First-principles data

Compound & Space group & System & Theory & Remark & Electron band mass [mₑ] \\
\hline
rhombohedral AsCs$_{4}$F & R$\bar{3}$m, No. 166 & - & PBEsol & - & 0.19 \\
monoclinic titanium orthosilicate (TiSiO$_{4}$) & P2$_{1}$, No. 4 & - & r2SCAN & doubtful & 2.92 \\
monoclinic SSeSn & Cm, No. 8 & +1% strain applied along the [010] axis & PBE+D3(BJ) & - & 0.32 \\
tetragonal CdO$_{2}$Sn & P4mm, No. 99 & - & PBE+D3 & doubtful & 0.44 \\
triclinic GeS$_{3}$SeSn & P1, No. 1 & -0.5% strain applied along the [001] axis & PBE & - & 0.32 \\
tetragonal lead scandium tantalate (Pb$_{2}$ScTaO$_{6}$) & P4/mmm, No. 123 & - & LDA & doubtful & 0.42 \\
CsCdIBr2 & P4/mmm & - & PBE & doubtful: the gap is so narrow that the bands may be inverted & 0.11 \\
monoclinic GaIn$_{3}$Se$_{3}$Te & Pm, No. 6 & - & r2SCAN+D3(BJ) & - & 0.12 \\
SnSi5C6 & Cm & +2.4% biaxial strain in the (001) plane & PBEsol & - & 0.46 \\
Cs2PbZnBr6 & Pmm2 & - & LDA & - & 0.26 \\
rhombohedral KS$_{2}$Sb & R$\bar{3}$m, No. 166 & - & LDA & - & 0.23 \\
tetragonal AlGaP$_{2}$ & P$\bar{4}$m2, No. 115 & -1% biaxial strain parallel to (001) & revPBE & - & 0.48 \\